Compound  Symmetry  System  Functional  Calculated energy gap [eV]
ScTaO4  Cmmm  (100) surface, 13.3 Å film  PBE0  3.0